DFT results

Sc3Ir2Cu in P4/mmm; r2SCAN meta-GGA; basal-plane resistivity due to electron-phonon scattering at 300 K: 14.90 uOhm cm; phonon-limited resistivity along the c axis at 300 K: 9.566 uOhm cm; EPC constant λ: 0.272; electron MFP at 300 K: 14.48 nm